First-principles data

[HSE06] zinc-blende GaAs in F-43m, interstitial Ir, charge +2, spin 1/2, about Cs symmetry, nucleus: As with 1 Ir at 2.42 Å and 3 Ga at 2.47 to 2.51 Å, 2.42 Å from the atom with the most spin, mean of 2 alike (remark: rough, as it's sensitive to the k-mesh; the isotropic part lacks core polarization; in a test radical the isotropic part was over 25% off the all-electron value): principal ⁷⁵As hyperfine value (smallest in size) = -1.26 MHz, principal ⁷⁵As hyperfine value (middle in size) = -11.3 MHz, principal ⁷⁵As hyperfine value (largest in size) = 39.7 MHz